1. Li3MgRh2O6 in C2/m: DFT (r2SCAN) net moment 0.00 μB/atom